{"compound": "Nb2W2CN3", "space_group": "Pm", "system": "neutral N vacancy (site 3 of 3), 24-atom cell", "method": "DFT-PBEsol", "N(E) within ~0.4 eV of EF [states/eV per atom]": 0.306}
{"compound": "Ni3CoHf2Si4", "space_group": "C222", "method": "DFT-PBEsol", "N(E) within ~0.4 eV of EF [states/eV per atom]": 0.570, "spin polarisation of the electronic states near the Fermi level [%]": -0.49, "maximum local spin moment [μ_B]": 0.475}
{"compound": "PbGa4Si", "space_group": "R3m", "system": "Sn substitutional on Ga (Sn(Ga)) (site 3 of 4), 6.25% Sn-doped", "method": "DFT-PBEsol", "N(E) within ~0.4 eV of EF [states/eV per atom]": 0.432}
{"compound": "Al4CuRu", "space_group": "R-3m", "system": "neutral vacant Al site (Va(Al)) (4-fold site), supercell of 24 atoms", "method": "DFT (r2SCAN)", "N(E) within ~0.4 eV of EF [states/eV per atom]": 0.423}
{"compound": "TiN", "space_group": "I4/mmm", "system": "+0.75% biaxial strain in the (001) plane", "method": "DFT-PBEsol", "N(E) within ~0.4 eV of EF [states/eV per atom]": 0.417}
{"compound": "PtCu4Al2", "space_group": "R3m", "system": "Cd substituting for Cu (next to 3 Al, 6 Cu and 3 Pt), 25% Cd", "method": "DFT-PBE", "N(E) within ~0.4 eV of EF [states/eV per atom]": 0.360}
{"compound": "Ta3W3Al2", "space_group": "R32", "system": "Si substituting for Al, 25% Si", "method": "DFT (LDA)", "remark": "doubtful", "N(E) within ~0.4 eV of EF [states/eV per atom]": 0.611}
{"compound": "NiTiSi2", "space_group": "P4/mmm", "system": "neutral vacant Ni site (Va(Ni)), supercell of 32 atoms", "method": "PW91", "N(E) within ~0.4 eV of EF [states/eV per atom]": 0.476}
{"compound": "PbAg3", "space_group": "Fm-3m", "method": "DFT-PBEsol", "N(E) within ~0.4 eV of EF [states/eV per atom]": 0.230, "highest zone-center phonon frequency of the computed cell [cm⁻¹]": 118.9}
{"compound": "PbTi2C MAX phase", "system": "Hf substitutional on Ti (Hf(Ti)), 1 out of 16", "method": "DFT (LDA)", "N(E) within ~0.4 eV of EF [states/eV per atom]": 0.528}
{"compound": "Ti2ZrHfN4", "space_group": "I4/mmm", "system": "Pb substitutional on Hf (Pb(Hf)), 1 out of 4", "method": "DFT (r2SCAN)", "N(E) within ~0.4 eV of EF [states/eV per atom]": 0.381}
{"compound": "VMo3N4", "space_group": "P-3m1", "system": "neutral Mo vacancy (site 1 of 2), 32-atom cell", "method": "DFT-PBEsol", "N(E) within ~0.4 eV of EF [states/eV per atom]": 0.447}